DFT results

RbY$_{5}$Te$_{14}$ (C2/c) was studied in r2SCAN+rVV10, where its ΔE$_{f}$ equals -1.18 eV atom⁻¹. Li$_{3}$Nb$_{2}$VO$_{6}$ (Cmcm) was studied in r2SCANh, where its ΔE$_{f}$ equals -2.61 eV atom⁻¹. Within r2SCAN0, Lu$_{5}$CdSc$_{5}$SiO$_{18}$ (Pc) is found to have a ΔE$_{f}$ of -3.59 eV atom⁻¹. Ca$_{4}$Ni$_{3}$V(P$_{2}$O$_{7}$)$_{4}$ (P1) was studied in r2SCAN+U, where its ΔE$_{f}$ equals -2.65 eV atom⁻¹. Within DFT (PBEsol), Nb$_{29}$N$_{49}$ (Cm) is found to have a ΔE$_{f}$ of -0.87 eV atom⁻¹. Within DFT (r2SCAN), Pt$_{2}$Tl$_{3}$Sn (Pn$\bar{3}$m) is found to have a ΔE$_{f}$ of -0.20 eV atom⁻¹. Within DFT (r2SCAN), NiAu17In9Sn9 (P31m) is found to have a ΔE$_{f}$ of -0.21 eV atom⁻¹. Cd$_{3}$BeO$_{4}$ (Pnma) was studied in DFT (r2SCAN), where its ΔE$_{f}$ equals -1.56 eV atom⁻¹. CaCu2HfO4 (Pnnm) was studied in DFT (r2SCAN), where its ΔE$_{f}$ equals -2.41 eV atom⁻¹. Within DFT (r2SCAN), Cu4Al3Te7 (C2) is found to have a ΔE$_{f}$ of -0.37 eV atom⁻¹. Within DFT (r2SCAN), KCoMnTe2 (Cc) is found to have a ΔE$_{f}$ of -0.61 eV atom⁻¹. Within r2SCAN+rVV10, Na3Pr2YO6 (C2/c) is found to have a ΔE$_{f}$ of -2.94 eV atom⁻¹.